AM05 gives Hf<sub>3</sub>Cu<sub>4</sub>SiGe (#174) a DOS within ~0.2 eV of E<sub>F</sub> of 0.327 states/eV per atom. OFR2 gives MoW<sub>2</sub>Al<sub>6</sub> (#21) a DOS within ~0.2 eV of E<sub>F</sub> of 0.710 states/eV per atom. v2-sregTM predicts that MnPt<sub>3</sub>Co<sub>2</sub> (#25) has a DOS within ~0.2 eV of E<sub>F</sub> of 0.706 states/eV per atom, a spin polarisation of the electronic states near the Fermi level of -23.84 % and a largest local spin magnetic moment μ<sub>spin</sub> of 3.408 μB. hybrid DFT (HSE06) predicts that Zr3MnAl3Si2 (P-62m) has a DOS within ~0.2 eV of E<sub>F</sub> of 0.302 states/eV per atom, a polycrystalline shear modulus in the Voigt-Reuss-Hill approximation of 95.93 GPa, a Hill-averaged Young's modulus of 233.4 GPa, an elastic tensor component C<sub>11</sub> of 238.6 GPa, an elastic tensor component C<sub>12</sub> of 82.47 GPa and an elastic tensor component C<sub>13</sub> of 83.66 GPa. rev-vdW-DF2 predicts that HfPtTe<sub>4</sub> (#10) (lattice fixed to that of TiPtTe<sub>4</sub>) has a DOS within ~0.2 eV of E<sub>F</sub> of 0.403 states/eV per atom. DFT-PBEsol gives Ti4FeAu3 (P4/mmm) (+1.5% biaxial strain in the (110) plane) a DOS within ~0.2 eV of E<sub>F</sub> of 1.130 states/eV per atom, an energy difference ΔE with respect to the unstrained lattice of 3.633 meV atom⁻¹ and an average in-plane normal stress (+ tensile, − compressive) of 2.612 GPa. r2SCAN+rVV10 gives Sc<sub>4</sub>GaC<sub>2</sub>Bi (#187) a DOS within ~0.2 eV of E<sub>F</sub> of 0.271 states/eV per atom. hybrid DFT (HSE06) predicts that Gd<sub>3</sub>SnS (#221) has a DOS within ~0.2 eV of E<sub>F</sub> of 0.592 states/eV per atom, a spin polarisation of the electronic states near the Fermi level of 40.58 % and a largest local spin magnetic moment μ<sub>spin</sub> of 7.064 μB.